Calculated properties

Formula  Space group  Case  Functional  Remark  Result  observed
In2Ga5As7  P1  -2.4% biaxial strain in the (100) plane  PBE  doubtful: it relaxed to a cell whose proportions differ from the given one's by over 8%  volume 24.5 Å^3/atom  -
cubic BaTiO3  Pm-3m  at 4 GPa, started as Pm-3m  LDA  -  isotropic shear modulus μ (Hill approximation) 137.4 GPa; VRH-averaged elastic modulus E 340.1 GPa; elastic stiffness constant C11 393.7 GPa; elastic stiffness constant C12 127.3 GPa; elastic stiffness constant C44 140.2 GPa  BaTiO3 (cubic, Pm-3m) at ambient pressure: Young's modulus = 120 GPa (ceramic, above Tc), C11 = 214 GPa, C12 = 140 GPa, C44 = 119 GPa; BaTiO3 (tetragonal, P4mm) at ambient pressure: shear modulus = 67 GPa (polycrystal, 293 K)
TiSiO4  F-43m  on the lattice of SnSiO4  PBEsol  -  calculated E_gap 3.63 eV  -
WMoGeSi3  Amm2  +0.5% biaxial strain in the (100) plane  PBEsol  -  volume 13.8 Å^3/atom  -
Ti2MoCN2  Imm2  on the lattice of Ti2HfCN2  PBE  -  density of states N(E) averaged over approximately EF ± 0.2 eV 0.442 states/eV per atom  -
Sn8C7Ge  P3m1  -0.8% biaxial strain in the (0001) plane  PBE  -  density of states N(E) averaged over approximately EF ± 0.4 eV 0.155 states/eV per atom  -
GaZnInO4  R3m  on the lattice of GaCdInO4  LDA  -  electron effective mass 0.16 mₑ  unstrained GaZnInO4 (amorphous): electron mass = 0.34 m_e
HfSeTe  P-6m2  -1.5% biaxial strain in the (0001) plane  rev-vdW-DF2  -  density of states N(E) averaged over approximately EF ± 0.2 eV 0.375 states/eV per atom  -
Pt5InAs  P4/mmm  -  MACE-MPA-0 (machine-learned potential)  -  volume 16.7 Å^3/atom  -
InBSb2  R3m  -  SevenNet-l3i5 (machine-learned potential)  -  bulk modulus B 44 GPa  -
NiPt  R-3m  -1% biaxial strain in the (0001) plane  MEAM (force field)  -  strain energy 3.401 meV/atom; mean biaxial stress (tension positive) -4.245 GPa  -
FeMoPBi  P3m1  -  PBEsol  -  density of states at the Fermi level 1.008 states/eV per atom; average vF 2.223 10⁵ m/s; spin polarization around the Fermi energy -50.65 %; largest single-site spin moment (m_max) 1.297 Bohr magnetons  -
HfV2MoN4  P2/m  -0.8% biaxial strain in the (001) plane  LDA  -  density of states N(E) averaged over approximately EF ± 0.2 eV 0.390 states/eV per atom  -
Ba2SrTi3O9  Amm2  -0.8% biaxial strain in the (001) plane  PET-OMAD-S (machine-learned potential)  -  volume 12.3 Å^3/atom  -
1T-HfSe2  -  +4.5% shear strain between [11-20] and [0001]  PET-OMat-S+D3(BJ) (machine-learned potential)  -  strain energy 2.542 meV/atom; τ 0.722 GPa  -
AlBiSc2O6  R32  -  PBE  -  density 5.564 g/cc; ⟨dNN⟩ 1.970 angstrom; unit-cell parameter a 5.493 angstrom; c-axis lattice parameter 14.45 angstrom; average Al-site bond length (3 nearest neighbors) 1.788 angstrom  -